When LaNiO₆Br (P312, no. 149) (parallel spins) is calculated with r²SCAN, the magnetic moment per atom is 0.2 μ_B/atom.
We ran r2SCAN+D3(BJ) on WV2MoSe8 (Cm) (-0.8% biaxial strain in the (100) plane) and found that its cell volume per atom is 20 A^3/atom.
We ran PBEsol on CoNi₅ intermetallic (P2/m, no. 10) (under biaxial strain of +1% in the (100) plane) and found that its unit-cell parameter a is 4.215 Å, its lattice constant b is 2.465 Å, its cell parameter along the c axis is 6.062 Å, its volumetric mass density is 9.291 g/cm3, its average distance from each atom to its closest neighbor is 2.438 Å and its shortest Co–neighbor distance in the first coordination shell is 2.441 Å.
We ran GW (G0W0@PBE) on chalcopyrite copper gallium ditelluride (I-42d, no. 122) (+1% uniaxial deformation along [110]) and found that its calculated energy band gap is 0.9 eV. In experiments on unstrained CuGaTe2 (chalcopyrite, I-42d), the band gap is 1.23 eV.
We ran r2SCAN+D3(BJ) on titanium tritelluride (TiTe₃) (P2₁/m, no. 11) (+1.5% uniaxial deformation along [100]) and found that its calculated energy band gap is 0.0 eV.
We ran PBEsol+DMFT on barium aluminum vanadium oxide (BaAl₂V₂O₈) (P-3, no. 147) (constrained to the BaAl₂Zr₂O₈ lattice) and found that its largest long-lived d-shell local moment in the paramagnetic state is 0.967 μB and its maximum short-time (τ = 0) d-shell moment is 1.532 μB.
We ran LDA on LiCaLuF6 (P3) and found that its calculated lowest direct bandgap is 7.740 eV.
We ran r²SCAN on KNaThCl6 (Cm) and found that its hole eff. mass (directional harmonic avg.) is 4.070 m_e.
We ran MACE-MPA-0+D3(BJ) (machine-learned potential) on magnesium lead oxide (Mg₂PbO₄) (C2/m, no. 12) and found that its lowest Γ-point phonon frequency excluding acoustic modes (imaginary reported as negative) is 92.76 1/cm.
When potassium thallium gold iodide (KTlAu₂I₄) (I222, no. 23) (under biaxial strain of -2.4% in the (010) plane) is calculated with PBEsol, the hole eff. mass (directional harmonic avg.) is 3.818 m_e, the E_strained − E_unstrained is 2.747 meV/atom and the direction-averaged in-plane stress σip (positive for tension) is -0.488 GPa.
When Ti₄Mo intermetallic (R-3m, no. 166) is calculated with RPA@r2SCAN, the ΔHf is 0.0 eV atom⁻¹.
We ran HSE12 on Si₄AsN₃O₂ (Cc, no. 9) (P1 ordering, 31% unlike pairs) and found that its calculated energy band gap is 4.5 eV.
We ran r²SCAN on MnGa₂ intermetallic (P4/mmm, no. 123) and found that its second-order elastic constant C12 is -7.93 GPa, its second-order elastic constant C13 is 48.88 GPa, its second-order elastic constant C33 is 274.7 GPa, its second-order elastic constant C44 is 54.59 GPa, its largest single-site spin moment (m_max) is 2.512 μB and its Poisson's ratio (Voigt–Reuss–Hill average) is 0.241.
When LaYbSe2S (Cmc21) is calculated with PBEsol (remark: 4f levels left out), the hole eff. mass (directional harmonic avg.) is 0.502 m_e.
We ran r²SCAN on Li₂Ga₃AlIn₂ intermetallic (Immm, no. 71) and found that its cell volume per atom is 19 A^3/atom.
When thallium indium iodide (TlIn₄I₅) (R-3m, no. 166) is calculated with PBEsol (remark: doubtful), the average electronic part of the relative permittivity is 8.438 and the orientationally averaged refractive index in the long-wavelength limit is 2.905.